Simulation summary

* tetragonal ordered Mg₀.₇₅Zn₀.₂₅O(110) slab (space group P4/mmm), film thickness 10.6 Å: DFT-PBEsol ionization energy 4.81 eV